In the lab, unstrained BaSnO3 (Pm-3m) shows a smallest direct gap of 3.5 eV (single crystal, onset of direct absorption, approximate, ellipsometry). We ran DSH on barium stannate in R-3c, No. 167 (in the unit cell of PbSnO<sub>3</sub>) and found that its theoretical smallest valence-to-conduction band gap at the same k-point is 4.498 eV.
We ran GGA-PBEsol on BiGaO3 in Cm (at 6 GPa) (remark: doubtful: two programs disagree under PBEsol) and found that its static dielectric constant ε<sub>0</sub> is 98.
When InGa<sub>3</sub>AlP<sub>5</sub> in Cm, No. 8 is calculated with r²SCAN, the volume is 21 Å3/atom.
We ran r²SCAN on Fe<sub>5</sub>Ga in Cmmm, No. 65 (biaxially strained by -0.8% in the (001) plane) and found that its net magnetization is 2.2 μ_B/atom.
When TiPdZn<sub>2</sub> in F-43m, No. 216 is calculated with GGA-PBEsol, the volume is 14 Å3/atom.
When BiSbV<sub>2</sub>O<sub>8</sub> in P2, No. 3 (biaxially strained by +1.5% in the (100) plane) is calculated with r²SCAN (remark: without LO-TO splitting), the highest-frequency Γ mode without LO–TO splitting is 902 cm-1.
We ran PET-OMat-S (machine-learned potential) on Pb3MgS2Se2 in R3m and found that its compression modulus is 50 GPa.
When MgAgCu in P4/nmm, No. 129 is calculated with HSE, the electronic DOS in a window of about ±0.2 eV centered on the Fermi energy is 0.262 states/eV per atom.
When Hg<sub>3</sub>TeS<sub>2</sub> in C2, No. 5 (in the unit cell of Cd<sub>3</sub>TeS<sub>2</sub>) is calculated with TM, the theoretical smallest valence-to-conduction band gap at the same k-point is 0.922 eV.
When HfVTi<sub>2</sub>N<sub>4</sub> in Pmmm, No. 47 is calculated with GGA-PBEsol, the E<sub>form</sub> is -1.7 eV/atom.
When CaCd<sub>2</sub>Zn<sub>2</sub>Te<sub>5</sub> in R3m, No. 160 is calculated with GGA-PBEsol, the CBM effective mass is 0.09 m₀.
We ran GGA-PBEsol on BeCu<sub>2</sub> in I4/mmm, No. 139 (remark: without LO-TO splitting) and found that its highest-frequency Γ mode without LO–TO splitting is 464 cm-1.
We ran PET-OMat-S (machine-learned potential) on MnRh<sub>4</sub> in I4/m, No. 87 (remark: not the ground state) and found that its volume is 14 Å3/atom.
When TaSiGe in P3<sub>2</sub>12, No. 153 is calculated with r²SCAN (remark: without LO-TO splitting), the highest-frequency Γ mode without LO–TO splitting is 362 cm-1.
When LaPt<sub>4</sub>Pd in F-43m, No. 216 is calculated with PET-MAD-S 1.6 (machine-learned potential), the frequency of the lowest Γ-point optical mode (negative values denote imaginary frequencies) is 42.99 cm-1.
We ran r²SCAN on Ru5Pt3 in P-6m2 and found that its electronic DOS in a window of about ±0.2 eV centered on the Fermi energy is 1.067 states/eV per atom.